Calculated properties

According to PBEsol, Sr2Ca [I4/mmm] has a product of resistivity and electron mean free path along the c direction of 22.90 10⁻¹⁶ Ω m².

At the PBEsol level, TiMo2 [P4/nmm] shows an average volume per atom of 16 Å³ per atom.

According to LDA, NbRhGe [F-43m] (+1.5% uniaxial strain along [110]) has an E(ε) − E(0) of 2.510 meV per atom and a σ (uniaxial, tension positive) of 3.268 GPa.

At the PBEsol on HSE06 bands with spin–orbit coupling level, cubic aluminum nitride [F-43m] (+2.25% shear strain between [110] and [001]) shows an isotropically averaged electron mobility μe at room temperature of 621.6 cm² V⁻¹ s⁻¹ and a directionally averaged hole mobility at room temperature of 46.32 cm² V⁻¹ s⁻¹. Experiment gives unstrained AlN (P63mc) an electron mobility of 426 cm²/(V s) and a hole mobility of 14 cm²/(V s) (298 K).

At the PBEsol level, Mn2FeGe [P4/mmm] shows a lowest optical-branch frequency at the BZ center (negative for an imaginary mode) of 198.6 cm^-1.

According to HSE06, Zr2CuGe [P4/mmm] has a computed band-gap energy of 0.0 eV.

At the r2SCAN+D4+SOC level, Zn4Al [Cmmm] (on the lattice of Au4Al) shows a mean density of states in a window of roughly ±0.2 eV centred on EF of 0.293 states/eV per atom.

According to r²SCAN, SnZrBr6 [R-3] has an average volume per atom of 33 Å³ per atom.

At the PBEsol level, NiSn4 [I4/mmm] (+1.2% biaxial strain in the (001) plane) shows a mean density of states in a window of roughly ±0.2 eV centred on EF of 0.504 states/eV per atom, an E(ε) − E(0) of 3.053 meV per atom and an average in-plane stress (tensile positive) of 1.670 GPa.

At the HISS level, Sr3CaSiGeO8 [C2] shows a G_VRH of 36.41 GPa, a Young's modulus (Voigt–Reuss–Hill average) of 96.68 GPa, a Γ-point frequency of the computational cell's topmost phonon branch of 920.5 cm^-1, an enthalpy of mixing ΔH_mix from the F222 end members Sr4SiGeO8 and Ca4SiGeO8 of 9.067 meV per atom, a ν_VRH of 0.328 and an isotropic aggregate VP of 5.794 km/s.

According to PET-MAD-S 1.6 (machine-learned potential), Rb6Te2SeS [P3] has an average volume per atom of 41 Å³ per atom.

According to TM, Pd3Si2 [R-3m] (-1.2% biaxial strain in the (0001) plane) has an average volume per atom of 14 Å³ per atom.

According to AM05+U, delafossite CuAlO2 [R-3m] (+0.5% biaxial strain in the (10-10) plane) has a computed band-gap energy of 2.2 eV.

According to r²SCAN, Pb2Mg2SeSTe2 [Pm] (remark: doubtful) has a me* of 0.27 m_e.

According to PET-OMat-S (machine-learned potential), RbCu3S2 [C2/m] (remark: without LO-TO splitting) has a highest phonon wavenumber at q = 0 (without LO–TO splitting) of 311 cm^-1.

At the r2SCAN+D3(BJ) level, SrMnAs [P4/nmm] (remark: not the ground state; doubtful: it relaxed to a cell whose proportions differ from the given one's by over 8%) shows an average volume per atom of 26 Å³ per atom.

At the r²SCAN level, Pt4Au [I4/m] shows an average volume per atom of 16 Å³ per atom.

According to LDA, K2MgGeSe4 [I-42m] (+2.4% biaxial strain in the (110) plane) has an average volume per atom of 26 Å³ per atom.

According to WC, HfTaZnGa [I-4m2] has a mean density of states in a window of roughly ±0.2 eV centred on EF of 0.565 states/eV per atom and a mean carrier speed at the Fermi energy of 4.702 10⁵ m/s.

At the r²SCAN level, CsNaLi4AsP [Pmm2] (remark: without LO-TO splitting) shows a highest phonon wavenumber at q = 0 (without LO–TO splitting) of 467 cm^-1.

According to r²SCAN, Sc4IrAu [P4/mmm] (on the lattice of Ti4IrAu) (remark: doubtful: the run may have ended in a false, metastable or unconverged electronic or spin state) has a mean density of states in a window of roughly ±0.2 eV centred on EF of 1.929 states/eV per atom.

According to SevenNet-l3i5 (machine-learned potential), Sc2Fe3Ir [R-3m] (remark: without LO-TO splitting) has a highest phonon wavenumber at q = 0 (without LO–TO splitting) of 330 cm^-1.

According to PBEsol, GaAl4As4Sb [I-4m2] has a bulk modulus K of 67 GPa.

According to LDA (VWN), Na3LiSe2 [P-4m2] has a directionally averaged hole effective mass (harmonic mean) of 0.695 m_e.